Computed values

Formula & Symmetry & Case & Theory & Remark & Result \\
\hline
AlZn3Sc4 & R-3m, No. 166 & - & PBEsol & - & mean atomic volume 18 Å³ per atom \\
Al3Cu2Sr & Cmcm, No. 63 & Vac_{Cu}^×, 24-atom cell, μi = μi(pure element) & HSE06 & doubtful: it includes the strain energy of another functional's geometry & ΔEf 1.5 eV \\